Calculations on substitutional Ir in carbon (space group #227) (charge 0, spin 1/2, about C3v symmetry, nucleus: C with 4 C at 1.51 to 1.55 Å, 3.83 Å from the atom with the most spin, mean of 3 alike) with DD-PBE0 on HSE06 geometries yield an isotropic HFCC for ¹³C of 35.8 MHz, an axial component b of the carbon-13 hyperfine tensor (A∥ = a + 2b) of 2.77 MHz and a spin density integrated over the atom's Voronoi cell of 0.025 electrons.
Calculations on Re on Si's site in 4H-SiC (space group P63mc) (4H polytype, charge +1, spin 1, on the quasi-cubic site of Si, about C3v symmetry, nucleus: C with 3 Si at 1.90 to 1.91 Å and 1 Re at 1.99 Å, 1.99 Å from the atom with the most spin) with HSE yield an isotropic HFCC for ¹³C of -14.3 MHz, an axial component b of the carbon-13 hyperfine tensor (A∥ = a + 2b) of -1.00 MHz, a spin density integrated over the atom's Voronoi cell of 0.050 electrons, a s-orbital spin population in the atom's PAW sphere of -0.004 electrons and a PAW-sphere p spin population of the atom of -0.002 electrons.
Calculations on O-site C paired with Hf-site Nb in monoclinic hafnium(IV) oxide (charge -2, spin 1/2, on the O site with 4 Hf at a mean 2.20 Å, about C1 symmetry, nucleus: C with 1 Nb at 1.99 Å and 3 Hf at 2.15 to 2.20 Å, part of the defect, 1.99 Å from the atom with the most spin) with HSE yield an isotropic HFCC for ¹³C of -13.1 MHz, an axial component b of the carbon-13 hyperfine tensor (A∥ = a + 2b) of -2.99 MHz, a spin density integrated over the atom's Voronoi cell of 0.000 electrons, a s-orbital spin population in the atom's PAW sphere of -0.002 electrons and a PAW-sphere p spin population of the atom of -0.011 electrons.